First-principles data

Ge1 Sb2 Se2 Te2, freestanding sheet, +2.4% in-plane biaxial strain
functional: rev-vdW-DF2
average nearest-neighbour interatomic distance: 2.896 Å
distance between the outermost atomic planes: 10.59 Å
minimum distance from Se to its nearest neighbors: 2.697 Å
longest Se–X distance (X = first-shell neighbor): 2.850 Å

C1 N3 Nb4 in #221, in the Hf$_{4}$CN$_{3}$ lattice
functional: DFT-PBE
average nearest-neighbour interatomic distance: 2.281 Å
average Nb-site bond length (6 nearest neighbors): 2.281 Å

VO$_{2}$ (vanadium dioxide) in #139, ε = +3% along [001], all other strain components zero
functional: DFT-PBEsol
average nearest-neighbour interatomic distance: 1.778 Å
minimum distance from V to its nearest neighbors: 1.776 Å
longest V–X distance (X = first-shell neighbor): 1.783 Å

O8 Si1 Ti1 Zr2 in #119, biaxially strained by +2% in the (001) plane, cell otherwise fixed
functional: DFT-PBE
average nearest-neighbour interatomic distance: 1.816 Å
minimum distance from O to its nearest neighbors: 1.661 Å
longest O–X distance (X = first-shell neighbor): 1.816 Å

palladium nickel telluride (PdNiTe$_{4}$) in #10, strained +2.25% in shear between [010] and [100]
functional: PBE+D3(BJ)
average nearest-neighbour interatomic distance: 2.605 Å
minimum distance from Te to its nearest neighbors: 2.581 Å
longest Te–X distance (X = first-shell neighbor): 2.698 Å

ordered CdSe$_{0.5}$Te$_{0.5}$, freestanding sheet
functional: DFT-PBEsol
average nearest-neighbour interatomic distance: 2.791 Å
distance between the outermost atomic planes: 3.725 Å
a-axis length: 3.952 Å
unit-cell parameter b: 7.948 Å
average Cd-site bond length (5 nearest neighbors): 2.862 Å

Bi6 S1 Se2 Te6, freestanding sheet
functional: DFT-PBE
average nearest-neighbour interatomic distance: 3.006 Å
distance between the outermost atomic planes: 7.443 Å
a-axis length: 7.500 Å
average Bi-site bond length (6 nearest neighbors): 3.117 Å

vanadium platinum silicide (VPtSi) in #216, in the VCoSi lattice
functional: DFT-PBEsol
average nearest-neighbour interatomic distance: 2.322 Å
average Pt-site bond length (8 nearest neighbors): 2.322 Å

Zn3SeTe2 in Cmc21, +4.5% biaxial strain in the (001) plane, other dimensions held
functional: DFT-PBE
average nearest-neighbour interatomic distance: 2.636 Å
minimum distance from Te to its nearest neighbors: 2.679 Å
longest Te–X distance (X = first-shell neighbor): 2.765 Å

MgCd3SSe3 in R3m, +3.6% shear strain between [1-100] and [11-20]
functional: DFT-PBEsol
average nearest-neighbour interatomic distance: 2.568 Å
minimum distance from S to its nearest neighbors: 2.527 Å
longest S–X distance (X = first-shell neighbor): 2.570 Å

cubic antiperovskite lithium oxychloride, biaxially strained by +2.25% in the (111) plane, cell otherwise fixed
functional: DFT-PBEsol
average nearest-neighbour interatomic distance: 2.107 Å
minimum distance from O to its nearest neighbors: 1.950 Å
longest O–X distance (X = first-shell neighbor): 1.950 Å

BaPbZr2O6 in Pmm2, -3% biaxial strain in the (001) plane, other dimensions held
functional: DFT-PBEsol
average nearest-neighbour interatomic distance: 2.138 Å
minimum distance from Ba to its nearest neighbors: 2.773 Å
longest Ba–X distance (X = first-shell neighbor): 3.135 Å

orthorhombic nickel germanide in #62, biaxially strained by -3.6% in the (001) plane, cell otherwise fixed
functional: DFT-PBEsol
average nearest-neighbour interatomic distance: 2.279 Å
minimum distance from Ni to its nearest neighbors: 2.279 Å
longest Ni–X distance (X = first-shell neighbor): 2.729 Å

hafnium niobium sulfide (Hf$_{3}$NbS$_{8}$) in #10, ε = +3% along [010], all other strain components zero
functional: r²SCAN+D3(BJ)
average nearest-neighbour interatomic distance: 2.514 Å
minimum distance from Hf to its nearest neighbors: 2.520 Å
longest Hf–X distance (X = first-shell neighbor): 2.553 Å

titanium tin oxide (TiSn$_{3}$O$_{8}$) in #71, ε = -4.5% along [100], all other strain components zero
functional: DFT-PBE
average nearest-neighbour interatomic distance: 1.991 Å
minimum distance from Ti to its nearest neighbors: 1.942 Å
longest Ti–X distance (X = first-shell neighbor): 2.008 Å

ZrCl$_{4}$ (zirconium tetrachloride) in #13, biaxially strained by +1.5% in the (010) plane, cell otherwise fixed
functional: PBE+D3(BJ)
average nearest-neighbour interatomic distance: 2.399 Å
minimum distance from Cl to its nearest neighbors: 2.327 Å
longest Cl–X distance (X = first-shell neighbor): 2.678 Å

TiCo2 in Fd-3m, on the lattice of ZrCo2
functional: DFT-PBEsol
average nearest-neighbour interatomic distance: 2.543 Å
average Ti-site bond length (16 nearest neighbors): 2.852 Å

ordered Ta$_{0.75}$Nb$_{0.25}$Ni$_{2}$ in #156, strained +3% in shear between [0001] and [1$\bar{1}$00]
functional: DFT (r2SCAN)
average nearest-neighbour interatomic distance: 2.470 Å
minimum distance from Ni to its nearest neighbors: 2.349 Å
longest Ni–X distance (X = first-shell neighbor): 2.408 Å

lithium bismuth sulfide (Li$_{3}$BiS$_{3}$) in #161, in the Li$_{3}$BiSe$_{3}$ lattice
functional: DFT-PBEsol
average nearest-neighbour interatomic distance: 2.483 Å
average S-site bond length (5 nearest neighbors): 2.568 Å

Ce2CuS4 in I4/mmm, on the lattice of Gd2CuS4
functional: DFT-PBEsol
average nearest-neighbour interatomic distance: 2.470 Å
average Ce-site bond length (9 nearest neighbors): 2.994 Å

indium gallium yttrium nitride (In$_{2}$GaYN$_{4}$) in #6, ε = +2% along [001], all other strain components zero
functional: DFT (r2SCAN)
average nearest-neighbour interatomic distance: 2.087 Å
minimum distance from In to its nearest neighbors: 2.169 Å
longest In–X distance (X = first-shell neighbor): 2.198 Å

rock-salt hafnium monoxide, in the HfC lattice
functional: DFT-PBEsol
average nearest-neighbour interatomic distance: 2.303 Å
average O-site bond length (6 nearest neighbors): 2.303 Å

M'-type yttrium tantalate, ε = +1.6% along [100], all other strain components zero
functional: DFT-PBE
average nearest-neighbour interatomic distance: 1.998 Å
minimum distance from O to its nearest neighbors: 1.892 Å
longest O–X distance (X = first-shell neighbor): 2.009 Å

orthorhombic magnesium silicon nitride, strained +3.6% in shear between [001] and [010]
functional: DFT-PBEsol
average nearest-neighbour interatomic distance: 1.826 Å
minimum distance from Mg to its nearest neighbors: 2.066 Å
longest Mg–X distance (X = first-shell neighbor): 2.132 Å